Simulation summary

AlTmZn (P63/mmc) by DFT-r2SCAN → mean Bader basin volume (Tm) 16.8 Å³, mean Bader basin volume (Zn) 24.2 Å³, mean Bader basin volume (Al) 18.1 Å³
Rb2Cu2ZrSe4 (C2/m) by r2SCAN+rVV10 → energy of formation -1.16 eV per atom